Computed values

We ran r²SCAN+rVV10//rev-vdW-DF2 on CH<sub>3</sub>* + SiI* formation from SiICH<sub>3</sub>* on the (210) plane of HfSi with a terminating Si layer (unit cell edges b < c < a) (remark: the same calculation in rev-vdW-DF2 missed its lab check) and found that its activation energy from the adsorbed reactant is 1.50 eV.
We ran r²SCAN+rVV10//rev-vdW-DF2 on the reaction Al(CH3CH(CH2)CH3)2(EtCp)* → Al(CH3CH(CH2)CH3)(EtCp)* + CH3CH(CH2)CH3* on Al/Co-terminated CoAl(110) (remark: the same calculation in rev-vdW-DF2 missed its lab check; the program warned about an electronic state; an adsorbate's ring lies on the surface, and has nearly left its metal; the slab's lower magnetic state isn't used) and found that its activation energy from the adsorbed reactant is 0.25 eV.
We ran rev-vdW-DF2 on conversion of the ring species cyclo[C(CH<sub>2</sub>CH<sub>3</sub>)(SiI<sub>2</sub>)CHCHCHCH]* to cyclo[C(CH<sub>2</sub>CH<sub>3</sub>)(SiI)CHCHCHCH]* with release of I* onto Co/Si-terminated CoSi<sub>2</sub>(110) (remark: this method missed its lab check) and found that its activation energy from the adsorbed reactant is 0.08 eV.
We ran rev-vdW-DF2 on dissociation of adsorbed Co(CH<sub>2</sub>CHCH<sub>2</sub>)(CO)<sub>3</sub> into Co(CH<sub>2</sub>CHCH)(CO)<sub>3</sub>* and H* on the Co/Si-terminated (100) surface of CoSi at a H precoverage of 15.4 nm⁻² (1.56 nm² of surface per periodic cell) (remark: this method missed its lab check on clean surfaces' barriers; an adsorbed state may be short-lived) and found that its activation energy from the adsorbed reactant is 0.74 eV.